First-principles data

When Nb2LiNaO6 in R3, No. 146 is calculated with GGA-PBEsol, the static dielectric constant is 19.1. We ran GGA-PBE on CsRbGeF6 in F-43m and found that its static dielectric constant is 6.8.